Calculated properties

Ta-doped α-Ga2O3 (space group R-3c), 1.56% Ta on the Ga sublattice, 6.5×10²⁰ cm⁻³, neutral-dopant supercell, cell held at the pristine r2SCAN lattice, point symmetry 1 at the site, spin-orbit coupling omitted by TASK on r2SCAN geometries (remark: not checked against measurements; another form is close in energy, and other methods may prefer it; dopant states pin the Fermi level, so the carrier count is an estimate) → mean energy of the second-lowest minority-spin Ta d level in the conduction band above the valence band edge 6.76 eV, E_min − E_VBM of the second-lowest minority-spin Ta d level in the conduction band 6.70 eV, second-lowest minority-spin Ta-d level in the conduction band, top edge vs. VBM 6.86 eV, occupancy of the second-lowest spin-minority Ta d band inside the conduction band 0.0 %, localisation on Ta of the next-to-lowest minority-spin Ta d level in the conduction band 50 %